ordered W0.5Mo0.5O2 (space group No. 65) by r2SCAN meta-GGA => DOS within ~0.4 eV of EF 0.323 states/eV per atom